crystal	space group	system	theory	result
D022 TaPd3	-	Mo substitutional on Pd (Mo_Pd) (site 1 of 2), site fraction 1/27	r2SCAN meta-GGA	unit-cell edge length a 3.895 Å; c 8.033 Å; average distance from the dopant site to its 12 nearest neighbors 2.777 Å; lattice volume change on a per-atom basis 0.349 %
MgV4O10	P-1	Mo substitutional on vanadium (Mo_V) (4-fold site), site fraction 1/8	r2SCAN meta-GGA	unit-cell edge length a 5.004 Å; unit-cell parameter b 5.283 Å; c 7.788 Å; average distance from the dopant site to its 4 nearest neighbors 1.771 Å; lattice volume change on a per-atom basis 1.981 %